| Crystal | Space group | System | Theory | Result |
|---|---|---|---|---|
| ZrTeS₄ | C2/m | 2D form, 3 layers thick | MS-B86bl | ionisation energy 5.81 eV |
| La2RhAl4Ge2 | I4/mmm | (100) surface, 4.3 Å film | DFT (PBEsol) | DOS within ~0.2 eV of E_F 0.474 states/eV per atom |
| CrPd3Au2 | P2/m | - | DFT (PBEsol) | DOS within ~0.4 eV of E_F 0.899 states/eV per atom; maximum site-projected spin moment 3.192 Bohr magnetons |
| Sr2Mg2GaSn | P21/m | - | HISS | volume per atom 29.3 Å³/atom |